Crystal; Theory; Result
bixbyite Lu2O3 (110) with a hexagonal WC (10-10) overlayer; r2SCAN+rVV10; "shortest interfacial contact distance 1.41 Å; interface dipole potential step ΔV 2.26 eV"
cubic AlP (110) with a cubic TiC (100) overlayer; r2SCAN+rVV10; "shortest interfacial contact distance 1.85 Å; interface dipole potential step ΔV 0.398 eV"
cubic BaTe (100) with a cubic CoGa (110) overlayer, coincidence cell 2; r2SCAN+rVV10; "shortest interfacial contact distance 2.72 Å; interface dipole potential step ΔV 1.96 eV"
orthorhombic PbO (100) with a face-centered cubic Pb (110) overlayer; r2SCAN+rVV10; "shortest interfacial contact distance 3.54 Å; interface dipole potential step ΔV 0.269 eV"
P4/mmm SrNb4O6(001) on Ibam SiSe2(010); r2SCAN+rVV10; "shortest interfacial contact distance 2.81 Å; interface dipole potential step ΔV -0.754 eV"
orthorhombic InGaN2 (100) [wurtzite (11-20)] with a cubic PrH2 (110) overlayer; r2SCAN+rVV10; "shortest interfacial contact distance 1.97 Å; interface dipole potential step ΔV -1.99 eV"
tetragonal CuAlS2 (110) with a face-centered cubic Rh (110) overlayer; r2SCAN+rVV10; "shortest interfacial contact distance 2.22 Å; interface dipole potential step ΔV -0.368 eV"
monoclinic As2Te3 (100) with a MAX-phase V2GaC (0001) overlayer; r2SCAN+rVV10; "shortest interfacial contact distance 2.44 Å; interface dipole potential step ΔV 0.544 eV"
orthorhombic SiS2 (100) with a hexagonal Sm (0001) overlayer; r2SCAN+rVV10; "shortest interfacial contact distance 2.74 Å; interface dipole potential step ΔV -0.942 eV"
defect chalcopyrite ZnAl2Se4 (100) with a tetragonal Cr5B3 (001) overlayer; r2SCAN+rVV10; "shortest interfacial contact distance 2.41 Å; interface dipole potential step ΔV -1.81 eV"
trigonal Ge2Sb2Te5 (0001) with a monoclinic Pd5B2 (100) overlayer; r2SCAN+rVV10; "shortest interfacial contact distance 2.56 Å; interface dipole potential step ΔV 0.00568 eV"
bixbyite-type Pr2O3 (100) with a hexagonal Tb (10-10) overlayer; r2SCAN+rVV10; "shortest interfacial contact distance 2.15 Å; interface dipole potential step ΔV 4.55 eV"
cubic Si (100) with an orthorhombic GaO2H (100) overlayer; r2SCAN+rVV10; "shortest interfacial contact distance 1.68 Å; interface dipole potential step ΔV -0.0548 eV"
orthorhombic Bi2SiO5 (100) with a mullite-type Bi2Al4O9 (100) overlayer, coincidence cell 2; r2SCAN+rVV10; "shortest interfacial contact distance 1.81 Å; interface dipole potential step ΔV -1.50 eV"
hexagonal GaS (0001) with a hexagonal Mg (0001) overlayer; r2SCAN+rVV10; "shortest interfacial contact distance 2.96 Å; interface dipole potential step ΔV -0.187 eV"
P-62m TaN(10-10) on Fm-3m Cu(100), fit 4; r2SCAN+rVV10; shortest interfacial contact distance 1.99 Å